Simulation summary

When an H atom (neighbours Zn at 1.62 Å (which has 3 O), Zn at 1.92 Å (4 O); nearest O at 2.50 and 2.64 Å) at an O vacancy with one H 2.4 Å away (charge 0; as H on metal; the missing O was bonded to 1 Ga and 2 Zn; the metals nearest to the vacant site are Zn at 1.6 Å, Ga at 1.8 Å, Ga at 2.7 Å, Zn at 2.9 Å and Zn at 3.4 Å) in amorphous In-Ga-Zn oxide (In:Ga:Zn = 1:3:6) is calculated with LAK on r2SCAN geometries (remark: not checked against measurements; a learned potential made the glass; this form is never the stable one in HSE06), the isotropic ¹H hyperfine coupling is 37.1 MHz, the principal ¹H hyperfine value (smallest in size) is 34.5 MHz, the principal ¹H hyperfine value (middle in size) is 35.3 MHz and the principal ¹H hyperfine value (largest in size) is 41.5 MHz.
When an H atom (no metal; nearest O at 2.44 and 2.65 Å; H at 0.748 Å) at an O vacancy with two H 2.4 and 2.7 Å away (charge +1; as H2; the missing O was bonded to 1 In, 1 Ga and 1 Zn; the metals nearest to the vacant site are Ga at 2.0 Å, Zn at 2.0 Å, In at 2.9 Å, Ga at 3.1 Å and Ga at 3.2 Å) in amorphous mixed oxide of indium, gallium and zinc in the atomic proportions 1:2:1 is calculated with HSE06 on r2SCAN geometries (remark: not checked against measurements; a learned potential made the glass; this form is never the stable one in HSE06), the isotropic ¹H hyperfine coupling is 39 MHz, the principal ¹H hyperfine value (smallest in size) is 36.3 MHz, the principal ¹H hyperfine value (middle in size) is 37.9 MHz and the principal ¹H hyperfine value (largest in size) is 42.8 MHz.
We ran r²SCAN on an H atom (neighbours Ga at 1.55 Å (which has 3 O), Zn at 2.01 Å (4 O); nearest O at 2.41 and 2.74 Å) at an O vacancy holding one H (charge 0; as H on metal; the missing O was bonded to 2 Ga and 1 Zn; nearest metals Ga at 1.5 Å, Zn at 2.0 Å, In at 3.0 Å, Zn at 3.2 Å and Zn at 3.3 Å) in amorphous mixed oxide of indium, gallium and zinc in the atomic proportions 1:1:2 (remark: not checked against measurements; a learned potential made the glass; this form is never the stable one in HSE06) and found that its isotropic ¹H hyperfine coupling is 15.4 MHz, its principal ¹H hyperfine value (smallest in size) is 13.9 MHz, its principal ¹H hyperfine value (middle in size) is 14.3 MHz and its principal ¹H hyperfine value (largest in size) is 18.1 MHz.
When an H atom (neighbours Ga at 1.70 Å (which has 4 O), In at 1.83 Å (4 O); nearest O at 2.25 and 2.50 Å) at an O vacancy with one H 2.4 Å away (charge 0; as H on metal; the missing O was bonded to 2 In and 1 Ga; the metals nearest to the vacant site are Ga at 1.7 Å, In at 2.0 Å, In at 2.6 Å, In at 3.1 Å and Ga at 3.5 Å) in amorphous In-Ga mixed oxide with a molar In-to-Ga ratio of 1:2 is calculated with HSE06 on r2SCAN geometries (remark: not checked against measurements; a learned potential made the glass; this form is never the stable one in HSE06), the isotropic ¹H hyperfine coupling is 21.4 MHz, the principal ¹H hyperfine value (smallest in size) is 19.6 MHz, the principal ¹H hyperfine value (middle in size) is 19.8 MHz and the principal ¹H hyperfine value (largest in size) is 24.7 MHz.
When an H atom (neighbours Zn at 1.62 Å (which has 3 O), Zn at 1.81 Å (4 O), Zn at 1.90 Å (4 O); nearest O at 2.30 and 2.56 Å) at an O vacancy with one H 4.0 Å away (charge 0; as H on metal; the missing O was bonded to 4 Zn; the metals nearest to the vacant site are Zn at 1.7 Å, Zn at 1.9 Å, Zn at 2.0 Å, In at 2.5 Å and Zn at 3.2 Å) in amorphous mixed oxide of indium, gallium and zinc in the atomic proportions 5:1:6 is calculated with HSE06 on r2SCAN geometries (remark: not checked against measurements; a learned potential made the glass; it may ionize in a larger cell; this form is never the stable one in HSE06), the isotropic ¹H hyperfine coupling is 18 MHz, the principal ¹H hyperfine value (smallest in size) is 16.9 MHz, the principal ¹H hyperfine value (middle in size) is 17.6 MHz and the principal ¹H hyperfine value (largest in size) is 19.4 MHz.
When an H atom (neighbours Ga at 1.60 Å (which has 3 O), Ga at 2.07 Å (3 O); nearest O at 2.62 and 2.81 Å) at an O vacancy holding one H (charge 0; as H on metal; the missing O was bonded to 2 Ga and 1 Zn; nearest metals Ga at 1.8 Å, Ga at 1.9 Å, Zn at 2.1 Å, Zn at 3.5 Å and In at 3.7 Å) in amorphous mixed oxide of indium, gallium and zinc in the atomic proportions 1:4:1 is calculated with r²SCAN (remark: not checked against measurements; a learned potential made the glass; it may ionize in a larger cell; this form is never the stable one in HSE06), the isotropic ¹H hyperfine coupling is -20.2 MHz, the principal ¹H hyperfine value (smallest in size) is 9.3 MHz, the principal ¹H hyperfine value (middle in size) is -34.9 MHz and the principal ¹H hyperfine value (largest in size) is -35.0 MHz.
We ran LAK on r2SCAN geometries on an H atom (neighbours Zn at 1.67 Å (which has 3 O), Zn at 1.68 Å (3 O); nearest O at 2.52 and 2.65 Å) at an O vacancy holding one H (charge 0; as H on metal; the missing O was bonded to 1 Ga and 3 Zn; nearest metals Zn at 1.7 Å, Zn at 2.0 Å, Ga at 2.2 Å, Zn at 2.7 Å and Zn at 3.0 Å) in amorphous Ga-Zn mixed oxide with a molar Ga-to-Zn ratio of 1:1 (remark: not checked against measurements; a learned potential made the glass; it may ionize in a larger cell; this form is never the stable one in HSE06) and found that its isotropic ¹H hyperfine coupling is 25.2 MHz, its principal ¹H hyperfine value (smallest in size) is 23.7 MHz, its principal ¹H hyperfine value (middle in size) is 23.9 MHz and its principal ¹H hyperfine value (largest in size) is 27.9 MHz.
We ran LAK on r2SCAN geometries on an H atom (neighbours Zn at 1.73 Å (which has 4 O), In at 1.83 Å (4 O); nearest O at 2.24 and 2.63 Å) at an O vacancy with one H 2.6 Å away (charge 0; as H on metal; the missing O was bonded to 3 In and 1 Zn; the metals nearest to the vacant site are In at 1.8 Å, Zn at 1.9 Å, In at 2.2 Å, In at 2.7 Å and In at 3.4 Å) in amorphous In-Zn mixed oxide with a molar In-to-Zn ratio of 2:1 (remark: not checked against measurements; a learned potential made the glass; the structure isn't a minimum in HSE06; it may ionize in a larger cell; this form is never the stable one in HSE06) and found that its isotropic ¹H hyperfine coupling is 41.4 MHz, its principal ¹H hyperfine value (smallest in size) is 40.1 MHz, its principal ¹H hyperfine value (middle in size) is 40.4 MHz and its principal ¹H hyperfine value (largest in size) is 43.6 MHz.
When an H atom (neighbours Ga at 1.61 Å (which has 3 O), In at 2.02 Å (4 O); nearest O at 2.40 and 2.51 Å) at an O vacancy with one H 4.1 Å away (charge 0; as H on metal; the missing O was bonded to 1 In, 1 Ga and 1 Zn; the metals nearest to the vacant site are In at 2.2 Å, Zn at 2.3 Å, In at 2.5 Å, Zn at 2.5 Å and Zn at 3.2 Å) in amorphous InGaZnO4 (cooled at 3 K/ps) is calculated with HSE06 on r2SCAN geometries (remark: not checked against measurements; a learned potential made the glass; the structure isn't a minimum in HSE06; it may ionize in a larger cell; this form is never the stable one in HSE06), the isotropic ¹H hyperfine coupling is 12.7 MHz, the principal ¹H hyperfine value (smallest in size) is 11.4 MHz, the principal ¹H hyperfine value (middle in size) is 11.9 MHz and the principal ¹H hyperfine value (largest in size) is 14.6 MHz.
We ran HSE06 on r2SCAN geometries on an H atom (neighbours Zn at 1.66 Å (which has 2 O), In at 1.79 Å (5 O); nearest O at 2.62 and 2.64 Å) at an O vacancy with one H 3.0 Å away (charge 0; as H on metal; the missing O was bonded to 2 In and 2 Zn; the metals nearest to the vacant site are In at 1.8 Å, Zn at 2.1 Å, Zn at 2.1 Å, Zn at 2.5 Å and Zn at 3.4 Å) in amorphous In-Ga-Zn oxide (In:Ga:Zn = 2:1:3) (remark: not checked against measurements; a learned potential made the glass; the structure isn't a minimum in HSE06; this form is never the stable one in HSE06) and found that its isotropic ¹H hyperfine coupling is 17.5 MHz, its principal ¹H hyperfine value (smallest in size) is 15.8 MHz, its principal ¹H hyperfine value (middle in size) is 16.2 MHz and its principal ¹H hyperfine value (largest in size) is 20.6 MHz.
We ran r²SCAN on an H atom (neighbours In at 1.80 Å (which has 4 O), Zn at 2.13 Å (4 O); nearest O at 2.49 and 2.62 Å) at an O vacancy with one H 2.4 Å away (charge 0; as H on metal; the missing O was bonded to 2 In, 1 Ga and 1 Zn; the metals nearest to the vacant site are In at 2.0 Å, In at 2.1 Å, Ga at 2.2 Å, Zn at 2.5 Å and Zn at 3.6 Å) in amorphous mixed oxide of indium, gallium and zinc in the atomic proportions 1:3:2 (remark: not checked against measurements; a learned potential made the glass; this form is never the stable one in HSE06) and found that its isotropic ¹H hyperfine coupling is 31.4 MHz, its principal ¹H hyperfine value (smallest in size) is 28.5 MHz, its principal ¹H hyperfine value (middle in size) is 29.2 MHz and its principal ¹H hyperfine value (largest in size) is 36.6 MHz.
We ran LAK on r2SCAN geometries on an H atom (neighbours Ga at 1.61 Å (which has 3 O), In at 2.07 Å (4 O); nearest O at 2.46 and 2.53 Å) at an O vacancy holding one H (charge 0; as H on metal; the missing O was bonded to 2 In and 2 Ga; nearest metals In at 1.8 Å, Ga at 2.1 Å, In at 2.5 Å, Ga at 2.9 Å and In at 3.0 Å) in amorphous In-Ga mixed oxide with a molar In-to-Ga ratio of 2:1 (remark: not checked against measurements; a learned potential made the glass; it may ionize in a larger cell; this form is never the stable one in HSE06) and found that its isotropic ¹H hyperfine coupling is 96 MHz, its principal ¹H hyperfine value (smallest in size) is 89.0 MHz, its principal ¹H hyperfine value (middle in size) is 92.0 MHz and its principal ¹H hyperfine value (largest in size) is 107 MHz.